## clean Mo(110) surface, reaction butanal → C4H7O* + H* (by C-H scission), 1.12 nm² of surface per supercell
r2SCAN+rVV10 results
Bader charge on the reacting Mo atom in the transition state: 0.34 e
Bader charge on the reacting C atom in the transition state: -0.11 e
Bader charge on the reacting H atom in the transition state: -0.20 e